Relaxed structures from a DFT study of the aqueous equilibrium [Pt(C3H4N2)(H2O)3]²⁺ + C3H4N2 ⇌ [Pt(C3H4N2)2(H2O)2]²⁺ + H2O; ligand, in any protonation state: pyrazole

They can include metastable forms and fragments. Learned potentials proposed many of the starting structures.

A dissolved species (6 C, 12 H, 4 N, 2 O and 1 Pt atoms, charge +2, singlet), relaxed in B3LYP-D4 in a continuum of water:
25
pbc="F F F"
Pt -0.277 1.251 -0.113
C 3.12 -0.425 1.514
C 2.223 -1.358 2.025
C 0.962 -0.946 1.57
N 1.096 0.166 0.83
N 2.408 0.469 0.804
H 4.2 -0.332 1.601
H 2.449 -2.219 2.647
H -0.021 -1.382 1.733
C -1.371 -2.389 -1.717
C -2.603 -2.08 -1.152
C -2.431 -0.825 -0.55
N -1.172 -0.406 -0.746
N -0.539 -1.364 -1.451
H -1.026 -3.25 -2.285
H -3.507 -2.683 -1.17
H -3.132 -0.209 0.009
O 0.685 2.976 0.536
O -1.754 2.374 -1.054
H -1.661 3.335 -0.917
H 0.588 3.733 -0.071
H 2.742 1.287 0.295
H 0.436 -1.25 -1.726
H 0.37 3.283 1.406
H -1.783 2.243 -2.02

A dissolved species (6 C, 12 H, 4 N, 2 O and 1 Pt atoms, charge +2, singlet), relaxed in B3LYP-D4 in a continuum of water:
25
pbc="F F F"
Pt -0.246 0.993 0.77
C 0.167 -2.966 1.844
C 1.168 -2.957 0.878
C 1.184 -1.65 0.372
N 0.246 -0.919 0.996
N -0.362 -1.729 1.884
H -0.206 -3.751 2.498
H 1.806 -3.786 0.582
H 1.811 -1.201 -0.394
C -0.503 -0.047 -3.215
C 0.43 0.973 -3.368
C 0.638 1.481 -2.077
N -0.128 0.807 -1.205
N -0.811 -0.117 -1.907
H -0.97 -0.718 -3.933
H 0.9 1.305 -4.289
H 1.291 2.279 -1.731
O -0.693 3.01 0.526
O -0.38 1.175 2.837
H -1.579 3.172 0.152
H 0.478 1.378 3.253
H -1.113 -1.377 2.478
H -0.996 1.872 3.129
H -0.661 3.511 1.362
H -1.47 -0.74 -1.443

A dissolved species (6 C, 12 H, 4 N, 2 O and 1 Pt atoms, charge +2, singlet), relaxed in B3LYP-D4 in a continuum of water:
25
pbc="F F F"
Pt -0.312 -0.195 -1.18
C 0.391 -3.126 1.632
C -0.241 -2.232 2.489
C -0.569 -1.124 1.694
N -0.157 -1.342 0.435
N 0.423 -2.558 0.412
H 0.818 -4.113 1.797
H -0.442 -2.363 3.549
H -1.072 -0.196 1.954
C 0.155 3.466 0.653
C 1.279 2.866 1.211
C 1.299 1.563 0.693
N 0.25 1.393 -0.127
N -0.435 2.553 -0.141
H -0.266 4.464 0.759
H 1.992 3.313 1.899
H 2 0.75 0.862
O -0.854 -1.874 -2.28
O -0.52 1.035 -2.844
H -1.815 -2.037 -2.268
H -1.169 0.705 -3.492
H -0.6 -1.82 -3.219
H 0.314 1.156 -3.335
H -1.28 2.65 -0.702
H 0.811 -2.933 -0.452

A dissolved species with 12 outer waters (6 C, 36 H, 4 N, 14 O and 1 Pt atoms, charge +2, singlet), relaxed in B3LYP-D4 in a continuum of water:
61
pbc="F F F"
Pt 0.113 0.766 0.728
C 0.555 -2.039 3.737
C -0.065 -1.063 4.512
C -0.272 0.015 3.641
N 0.195 -0.297 2.42
N 0.691 -1.547 2.493
H 0.91 -3.038 3.978
H -0.332 -1.123 5.564
H -0.731 0.983 3.825
C -0.525 4.435 2.463
C 0.735 4.243 3.023
C 1.165 2.996 2.543
N 0.218 2.478 1.747
N -0.8 3.357 1.705
H -1.239 5.251 2.55
H 1.273 4.916 3.686
H 2.087 2.45 2.724
O -0.082 -0.982 -0.319
O -0.088 1.889 -0.979
H -1.063 -1.128 -0.509
H -0.903 1.577 -1.474
H 0.367 -1.02 -1.214
H 0.671 1.862 -1.632
H -1.65 3.136 1.153
H 1.131 -2.018 1.679
O 3.384 -0.185 -2.436
H 3.476 -0.305 -1.451
H 4.251 -0.37 -2.827
O -3.483 -0.042 1.47
H -2.79 -0.146 2.141
H -3.336 0.858 1.097
O 0.517 -3.829 -1.591
H 0.853 -4.579 -2.106
H 0.656 -3.031 -2.157
O -2.214 -4.012 -1.046
H -1.243 -3.991 -1.218
H -2.313 -4.52 -0.226
O -0.342 0.591 -4.205
H -0.372 0.637 -5.173
H 0.387 1.192 -3.925
O 2.086 -2.989 0.524
H 1.556 -3.361 -0.224
H 2.61 -3.724 0.875
O -2.249 1.029 -2.243
H -1.752 0.868 -3.078
H -2.426 0.138 -1.866
O -2.62 -1.326 -0.796
H -3.02 -1.027 0.056
H -2.639 -2.315 -0.833
O 1.728 1.892 -2.896
H 2.17 2.738 -3.064
H 2.444 1.216 -2.776
O 3.323 -0.52 0.233
H 2.924 -1.418 0.317
H 2.601 0.082 0.492
O 0.939 -1.386 -2.725
H 0.438 -0.82 -3.355
H 1.865 -1.048 -2.742
O -3.054 2.439 0.226
H -2.873 2.165 -0.694
H -3.844 2.999 0.178
